First-principles data

GdRu₂Si₂ (space group I4/mmm) was studied in r2SCAN+rVV10, where its E_f equals -0.94 eV/atom.
Mn2OF5 (space group P1) was studied in r2SCAN+U, where its E_f equals -2.47 eV/atom.
SrMg₂N₂ (space group P3̄m1) was studied in HSE06+D3, where its E_f equals -0.90 eV/atom.
Within r²SCAN, Tl₃VO₄ (space group Imm2) is found to have an E_f of -1.69 eV/atom.
Within r²SCAN, MoReN (space group P6̄m2) is found to have an E_f of -0.27 eV/atom.
Within r²SCAN, MoB₂ (space group P6₃/mmc) is found to have an E_f of -0.34 eV/atom. In the lab, MoB2 (hexagonal, P6/mmm) shows a formation enthalpy of -96.2 kJ/mol (298 K).
Ta₅W₄Os₉Rh₂ (space group I4/m) was studied in PBE, where its E_f equals -0.11 eV/atom.
Within PBE, ScNi2Zn2Ge (space group P6/mmm) is found to have an E_f of -0.44 eV/atom.
Rb₂AgNiF₆ (space group I4/mmm) was studied in r2SCAN+U, where its E_f equals -2.36 eV/atom.
Within r²SCAN, Bi (space group P3̄m1) is found to have an E_f of 0.04 eV/atom.
FeTa2O6 (space group R3) was studied in PBE, where its E_f equals -2.38 eV/atom.
Within PBE, ordered Cs₀.₅Li₀.₅Au (space group I4̄m2) is found to have an E_f of -0.21 eV/atom.